DFT results

r2SCAN+rVV10 gives the Fe_Ti–V_O defect dipole at a (110) 180° ferroelectric domain wall in tetragonal PbTiO3 (with a and b clamped to SrTiO3, charge +1, defect at (0.5, 0.5, 0.5) and (0.5, 0.5, 0) of the non-polar parent's cell, one defect per 91 Å² of wall) a distance from Fe to its nearest bonded neighbour at the lowest-energy domain-wall site of 1.91 Å, a Fe Bader charge at the energetically favoured wall site of 1.80 e, a magnetic moment of Fe (at its best place at the wall) of 4.01 μB, a shortest Fe bond length in the preferred domain of 1.94 Å, a net Bader charge of Fe in the lower-energy domain of 1.80 e and a magnetic moment of Fe (in its preferred domain) of 4.02 μB.